Calculations on a slab model of the (10-10) surface of TaAu5 (~13 Å thick ({11-20} of the parent hexagonal lattice), outermost Au replaced by Cu) with DFT-HSE06 yield a calculated VBM–CBM gap of 0.00 eV.
Calculations on a neutral platinum vacancy (next to 7 Ag and 5 Pt) in Pt5Ag6 [Cm] (Ag-rich case, periodic cell with 33 atoms) with DFT-r2SCAN yield a formation energy of 1.34 eV.
With TM, we obtain for the (100) Cr2Rh3Pt4 surface [C2/m] (thickness t = 8.1 Å) (remark: not the ground state; doubtful) a N(E) within ~0.2 eV of EF of 1.346 states/eV per atom, an electron spin polarization in an energy window around EF of 32.16 % and a highest spin moment of any atom of 3.140 μ_B.
With DFT (LDA), we obtain for a (11-20) film of FePt2Au (about 8 Å thick) a net magnetic moment μ of 0.92 Bohr magnetons per atom.
Calculations on O substituting for N (next to 6 Ta) in Ta2NbCN2 [P3m1] (1 in 8) with r2SCAN+rVV10 yield a N(E) within ~0.4 eV of EF of 0.341 states/eV per atom.
With DFT-r2SCAN, we obtain for TiCoNi2Si2 [P21/m] a minimum atomic pair distance r_min of 2.221 angstrom.
With PBEsol+DMFT, we obtain for a neutral Na interstitial in NaBa3Ru2O9 [P-3m1] (30-atom cell) a highest long-lived on-site d-electron moment in the paramagnetic (PM) phase of 1.892 μ_B and a maximum instantaneous local moment of a d shell of 2.371 μ_B.
With DFT-PBEsol, we obtain for the (11-20) LuSF surface [R-3m] (thickness t = 5.8 Å) an ionisation energy of 5.07 eV.
With SevenNet-0 (machine-learned potential), we obtain for the (10-10) Ni3Ga2Al surface [P-3m1] (thickness t = 10.5 Å) a surface energy σ of 1.10 J/m^2.
Calculations on the (010) surface of Pb5CdS6 [C2/m] (12.3 Å film) with DFT-HSE06 yield an E_vac − E_CBM of 2.95 eV.
Calculations on BaRhCu2 [R-3m] with DFT-HSE06 yield a N(E) within ~0.2 eV of EF of 0.370 states/eV per atom and a mean Fermi speed of 6.458 10⁵ m/s.
Calculations on a slab model of the (110) surface of Mn2CoZn (thickness ~8 Å, Hg replacing the outermost Zn atoms) with DFT-HSE06 yield a calculated VBM–CBM gap of 0.00 eV.
Calculations on substitutional aluminum on the zinc site in MgPd9Zn2 [P4/mmm] (1 out of 8) with DFT-PBEsol yield a ΔE_sub of -1.25 eV.
With HISS, we obtain for substitutional copper on the vanadium site in scheelite-type LuVO4 (1 out of 4) a calculated E_LUMO − E_HOMO of 0.793 eV, a total magnetic moment per cell of 2 μ_B and a highest spin moment of any atom of 0.708 μ_B.
Calculations on the (11-20) surface of CaLaAsSe [R3m] (8.6 Å film) with HISS yield a calculated direct gap Eg,dir of 1.905 eV.
With HISS, we obtain for the (11-20) CsNiBr3 surface [P6_3/mmc] (thickness t = 14.8 Å) a highest spin moment of any atom of 1.694 μ_B.
Calculations on the (11-20) MgPt2Ga surface [P6_3/mmc] (thickness t = 10.6 Å) with r2SCAN+SOC yield a calculated VBM–CBM gap of 0.00 eV.
Calculations on the (100) Ta2SnSe4 surface [Imm2] (thickness t = 5.1 Å) with DFT-r2SCAN yield an average nearest-neighbor distance ⟨dNN⟩ of 2.587 angstrom, a slab thickness between the outermost nuclei of 3.880 angstrom and a minimum atomic pair distance r_min of 2.509 angstrom.
With MACE-MPA-0 (machine-learned potential), we obtain for VCu7Ru [Imm2] a transverse sound velocity vt of the polycrystalline aggregate of 2.432 km/s and an elastic Debye temperature θD of 350.1 K.
Calculations on Cs2RbAsF6 [Fm-3m] with r2SCAN-L (remark: doubtful: it includes the strain energy of another functional's geometry) yield a ΔHf of -2.58 eV atom⁻¹.
With DFT-PBEsol, we obtain for the (001) Ru2Co3 surface [Immm] (thickness t = 12.6 Å) a surface energy σ of 3.33 J/m^2.
With HSE12s, we obtain for Na2Pb2S3 [C2/m] an electron effective mass m* of 0.48 mₑ.
Calculations on the (11-20) KScSe2 surface [R3m] (thickness t = 17.7 Å) with DFT-PBEsol yield a surface energy σ of 0.53 J/m^2.
With DFT-r2SCAN, we obtain for γ-TiAl [P4/mmm] a lattice constant a of 2.813 angstrom and a lattice constant c of 4.059 angstrom. In experiments on TiAl (tetragonal P4/mmm), a = 2.826, c = 4.074 Å (phase in multiphase Dy-doped Ti-Al alloy, XRD Rietveld refinement).